DFT results

GGA-PBE predicts that W6ReMo (No. 47) (2 + 2 superlattice) has an average distance between Re and its 14 nearest neighbours of 2.939 angstrom.